BaCoSi2 [Pmmn], (100)-oriented surface, 9.7 Å thick film | r²SCAN | E_surf 1.1 J/m²